First-principles data

1. R3m InGaZnO4 with Nb substituted for 6.25% of the In atoms (7.7×10²⁰ cm⁻³), Ga and Zn in separate layers, periodic neutral dopants, undoped r2SCAN lattice, site symmetry 3m, no SOC: LAK on r²SCAN geometries (remark: not checked against measurements; another form is close in energy, and other methods may prefer it) band center of the lowest majority-spin Nb d-derived CB state above the valence-band maximum 2.25 eV, onset of the lowest majority-spin Nb d-derived states in the conduction band above the VBM 2.23 eV, lowest majority-spin Nb d CB resonance, upper edge above E_v 2.29 eV, fractional occupation of the lowest-energy majority-spin Nb d level in the CB 100 %, Nb-projected weight of the lowest spin-majority Nb d state in the conduction band 76 %